Simulation summary

Crystal, Space group, Case, Method, Remark, Result, experimental value
SnGe, P-3m1, -, DFT-PBEsol, -, lattice constant a 4.285 Å; lattice constant c 7.205 Å; density 5.548 g/cm³; mean distance to the nearest neighbour 2.612 Å; shortest distance between two atoms other than H 2.573 Å, -
Sr5Si2Se, P4/mmm, "La substituting for Sr (4-fold site), 5% La", DFT-PBEsol, -, lattice constant a 4.645 Å; lattice constant c 11.95 Å; mean distance from the doped site to its 4 nearest neighbours 3.149 Å; change in volume per atom -1.006 %, -
W3MoS4Se4, Pm, -, PBE+D3(BJ), -, lattice constant a 5.563 Å; lattice constant b 3.216 Å; lattice constant c 12.49 Å, -
Sn₂S₃Se, -, freestanding sheet, DFT-r2SCAN, -, lattice constant a 3.715 Å; lattice constant b 12.84 Å; mean distance to the nearest neighbour 2.592 Å; height between the outermost atoms 3.353 Å; mean distance from Sn to its 6 nearest neighbours 2.610 Å, -
Hf₃CN₂, P-3m1, "P_C, 1 in 4", DFT-PBEsol, -, lattice constant a 3.249 Å; lattice constant c 7.910 Å; mean distance from the doped site to its 6 nearest neighbours 2.417 Å; change in volume per atom 3.542 %, -
Sb4Te5Se, P1, -, DFT-PBEsol, -, lattice constant a 4.228 Å; lattice constant b 7.324 Å; lattice constant c 10.20 Å, -
HfTi₃Si₈, C2, "Zn_Si (next to 2 Hf, 6 Si and 4 Ti), 1 in 24", DFT-PBEsol, -, lattice constant a 3.561 Å; lattice constant b 13.59 Å; lattice constant c 7.178 Å; mean distance from the doped site to its 12 nearest neighbours 2.769 Å; change in volume per atom 0.185 %, -
Sn₃S₄Se₂, P-3m1, "Al_Sn (next to 6 S), 1 in 12", PBE+D3(BJ), -, lattice constant a 3.720 Å; lattice constant c 17.18 Å; mean distance from the doped site to its 6 nearest neighbours 2.479 Å; change in volume per atom -3.419 %, -
L10 NiFe, -, "Al_Fe, 1 in 16", DFT-PBEsol, -, lattice constant a 2.479 Å; lattice constant c 3.525 Å; mean distance from the doped site to its 12 nearest neighbours 2.505 Å; change in volume per atom 0.551 %, -
Hf₂TiS₃Se₃, P3m1, "P_S (site 2 of 3), 8.33% P", PBE+D3(BJ), -, lattice constant a 3.586 Å; lattice constant c 17.34 Å; mean distance from the doped site to its 3 nearest neighbours 2.553 Å; change in volume per atom -1.049 %, -
Th2Sn3Bi3, R-3m, "Al substituting for Sn, 1 in 12", DFT-r2SCAN, -, lattice constant a 6.836 Å; lattice constant c 16.79 Å; mean distance from the doped site to its 12 nearest neighbours 3.373 Å; change in volume per atom -0.689 %, -
rhombohedral graphite (C), -, "N_C, under -0.75% of biaxial strain in the (0001) plane, 1 in 32", rev-vdW-DF2, -, lattice constant a 2.447 Å; lattice constant c 9.882 Å; mean distance from the doped site to its 3 nearest neighbours 1.403 Å; change in volume per atom -0.215 %, -
Li₂HCl, R-3m, -, DFT-PBEsol, -, lattice constant a 3.328 Å; lattice constant c 15.94 Å; density 1.641 g/cm³; mean distance to the nearest neighbour 2.292 Å; shortest distance between two atoms 2.243 Å, -
YAl₃In₂N₆, P3m1, "O_N (site 1 of 6), 1 in 24", DFT-PBEsol, -, lattice constant a 3.102 Å; lattice constant c 15.37 Å; mean distance from the doped site to its 6 nearest neighbours 2.267 Å; change in volume per atom -0.348 %, -
W₅S₄Se₂Te₄, Cm, "Sb_W (next to 3 S, 2 Se and 1 Te), 10% Sb", r²SCAN+D3(BJ), -, lattice constant a 19.35 Å; lattice constant b 3.415 Å; lattice constant c 10.21 Å; mean distance from the doped site to its 6 nearest neighbours 2.715 Å; change in volume per atom 3.509 %, -
LiGaC, F-43m, -, DFT-PBEsol, doubtful, lattice constant a 4.933 Å; mean distance to the nearest neighbour 2.136 Å; mean distance from Ga to its 4 nearest neighbours 2.136 Å, -
Cd₆S₃SeTe₂, P3m1, "P_Te (site 1 of 2), 1 in 6", DFT-PBE, -, lattice constant a 4.330 Å; lattice constant c 21.47 Å; mean distance from the doped site to its 4 nearest neighbours 2.507 Å; change in volume per atom -2.011 %, -
TaSi₄C₅, Cm, -, DFT-PBE, -, lattice constant a 5.457 Å; lattice constant b 3.150 Å; lattice constant c 13.29 Å; density 5.188 g/cm³; mean distance to the nearest neighbour 1.921 Å; mean distance from Ta to its 4 nearest neighbours 2.076 Å, -
ZnSe, Imm2, "Cl_Se, under -0.75% of biaxial strain in the (110) plane, 1 in 16", DFT-PBEsol, -, lattice constant a 3.957 Å; lattice constant b 4.054 Å; lattice constant c 5.596 Å; mean distance from the doped site to its 4 nearest neighbours 2.560 Å; change in volume per atom 1.084 %, -
GaAlAsSb, P3m1, "Sn_Al, 1 in 9", DFT-PBEsol, -, lattice constant a 4.206 Å; lattice constant c 6.885 Å; mean distance from the doped site to its 4 nearest neighbours 2.730 Å; change in volume per atom 1.398 %, -
Ruddlesden-Popper Ba₂PbO₄, -, -, DFT-PBEsol, -, lattice constant a 4.315 Å; lattice constant c 13.20 Å; density 7.378 g/cm³; mean distance to the nearest neighbour 2.266 Å; shortest distance between two atoms 2.155 Å, "a = 4.296, c = 13.3 Å (K2NiF4 type), density = 7.34 g/cm³ (tetragonal)"
Sr₂TiMnO₆, P4/mmm, -, DFT-PBEsol, not the ground state, lattice constant a 3.847 Å; lattice constant c 7.632 Å, -
K₂Be₂AsP, P-6m2, -, DFT-PBEsol, -, lattice constant a 3.799 Å; lattice constant c 10.22 Å; density 2.627 g/cm³; mean distance to the nearest neighbour 2.577 Å; shortest distance between two atoms 2.194 Å, -
umangite (Cu₃Se₂), -, "Cl_Se, 12.5% Cl", DFT-PBEsol, -, lattice constant a 6.269 Å; lattice constant c 4.311 Å; mean distance from the doped site to its 6 nearest neighbours 2.561 Å; change in volume per atom 0.480 %, -
GeSiO₄, Cmmm, "N_O (next to 2 Ge and 1 Si), under -1% of biaxial strain in the (001) plane ({001} on the underlying tetragonal axes), 12.5% N", DFT-PBEsol, -, lattice constant a 6.001 Å; lattice constant b 6.067 Å; lattice constant c 2.826 Å; mean distance from the doped site to its 3 nearest neighbours 1.849 Å; change in volume per atom 0.869 %, -
W₂MoS₆, Cm, -, r²SCAN+D3(BJ), -, lattice constant a 12.47 Å; lattice constant b 3.171 Å; lattice constant c 9.576 Å; density 6.758 g/cm³; mean distance to the nearest neighbour 2.401 Å; β of the conventional cell 121.6 °, -
W₂MoGe₂Si₄, Cm, "Sb_Ge (next to 1 Mo, 5 Si and 4 W), 1 in 6", DFT-PBE, -, lattice constant a 12.73 Å; lattice constant b 3.287 Å; lattice constant c 8.075 Å; mean distance from the doped site to its 10 nearest neighbours 2.750 Å; change in volume per atom 2.112 %, -
MgZn₄S₄Se, Cm, -, DFT-PBEsol, -, lattice constant a 6.694 Å; lattice constant b 3.865 Å; lattice constant c 16.00 Å, -
AlN, -, -, DFT-r2SCAN, -, lattice constant a 3.107 Å; lattice constant c 4.979 Å; density 3.271 g/cm³; mean distance to the nearest neighbour 1.888 Å; shortest distance between two atoms 1.888 Å, "a = 3.112 Å (wurtzite), density = 3.26 g/cm³ (hexagonal, theoretical)"
Cd₂ZnTe₃, I-4m2, "vanadium at the Zn position, 1 in 5", DFT-PBEsol, -, lattice constant a 4.508 Å; lattice constant c 19.03 Å; mean distance from the doped site to its 4 nearest neighbours 2.685 Å; change in volume per atom 0.456 %, -
PdCd₃, Pm-3m, -, DFT-PBEsol, -, lattice constant a 4.160 Å, -
Ga₃PAs₂, Imm2, -, DFT-PBEsol, -, lattice constant a 3.950 Å; lattice constant b 11.84 Å; lattice constant c 5.576 Å; density 4.966 g/cm³; mean distance to the nearest neighbour 2.387 Å; shortest distance between two atoms 2.355 Å, -